{"formula": "hafnium carbide (HfC)", "sg": "No. 225", "case": "germanium substituting for carbon, chemical-potential range limited by precipitation of the pure elements or by vacancies forming spontaneously, without other compounds as competing phases", "xc": "RPBE on r2SCAN geometries", "remark": "not checked against measurements", "solution energy of Ge under Hf-rich conditions, relative to bulk Ge [eV]": 2.26, "solution energy of Ge under C-rich conditions, relative to bulk Ge [eV]": 3.38}
{"formula": "gold (Au)", "sg": "No. 225", "case": "migration of the carbon interstitial, CH₄/H₂ atmosphere at 1 bar per gas, treated as a dilute solid solution with no compound precipitation", "xc": "PBEsol + harmonic transition-state theory on rescaled r2SCAN geometries and vibrations", "remark": "the same calculation in r2SCAN missed its lab check on diffusivities", "log₁₀ of the permeability Φ (atoms m⁻¹ s⁻¹) at 100 °C": -47.5, "log₁₀ of the permeability Φ (atoms m⁻¹ s⁻¹) at 400 °C": -13.8, "log₁₀ of the permeability Φ (atoms m⁻¹ s⁻¹) at 800 °C": 2.1}
{"formula": "parallel bilayer of MgCl2 in AbC CaB stacking", "case": "stacking sequence read from the bottom up, capital letters denote anions", "xc": "optB86b-vdW", "remark": "not checked against measurements", "stacking energy relative to AbC AbC [meV per unit cell]": 49.52, "distance from the top atomic plane of the lower layer to the bottom atomic plane of the upper layer [Å]": 3.600}
{"formula": "bare Mo(110)", "case": "surface Mo atom (bonded to 10 Mo, and to N of the adsorbate; 0.2 Å above the adsorbate-free surface's top heavy atom; one of 3 alike) beside intact adsorbed Zr(NEtMe)4, coverage 0.65 per nm²", "xc": "PBEsol ΔSCF on r2SCAN+rVV10 geometries", "remark": "its lab check passed, but had no case like this", "BE(Mo 3d5/2) relative to the Fermi edge with single-line experimental calibration [eV]": 227.77, "Mo 3d5/2 chemical shift referenced to the substrate's own Mo 3d5/2 line [eV]": -0.12}
{"formula": "cyclo[C(CH₂)CCCHCH(O)]* + O* → cyclo[C(CH)CCCHCH(O)]* + OH* on Ir(100)", "xc": "RPBE//rev-vdW-DF2", "transition-state energy relative to the separately adsorbed reactants [eV]": 1.38}
{"formula": "α-In₂Se₃-structured Ga₂O₃ single layer", "case": "in a form with sixfold metals and the middle anion off-centre, on the polar form's lattice", "xc": "PBEsol", "remark": "not checked against measurements", "energy relative to the polar phase [meV per 5-atom cell]": 80.23}
{"formula": "CuAu-I ordered In₀.₅Ga₀.₅As", "case": "palladium substituting for gallium, net magnetization 1 μB (q = 0), 0 μB (q = -1)", "xc": "HSE06", "generalised configuration coordinate offset ΔQ between the 0 and -1 charge states [amu^½ Å]": 4.12, "maximum displacement of any atom between the q = 0 and q = -1 geometries [Å]": 0.25}
{"formula": "reaction NiCp(NO)* → Ni(cyclo[CCHCHCHCH])(NO)* + H* on Ni-terminated δ-Ni2Si(100) (axes b < a < c) precovered with 5.7 CH3 per nm²", "case": "supercell area of 1.05 nm²", "xc": "harmonic transition-state theory on rev-vdW-DF2", "remark": "this method missed its lab check on clean surfaces' barriers; the layer rearranges into a higher form than its reference, and a lower one may exist; may be too fast, as any rise to the separated fragments isn't counted", "lg(k_fwd/s⁻¹) at 200 °C": 0.3, "lg(k_fwd/s⁻¹) at 300 °C": 2.7, "lg(k_fwd/s⁻¹) at 400 °C": 4.4, "base-10 logarithm of the reaction probability per incident gas molecule at 300 °C, if not blocked by the layer": -2.6}